DFT results

InAl3P4 (space group P-4m2), under 2 GPa
functional: r2SCAN
change in volume: -2.217 %

Li2BeSiTe4 (space group I-4), under 4 GPa
functional: r2SCAN
change in volume: -9.390 %

GaAl2P3 (space group P3m1), under 1.5 GPa
functional: r2SCAN
change in volume: -1.600 %

Ga3NPAs (space group P3m1), under 5 GPa
functional: PBEsol
change in volume: -4.839 %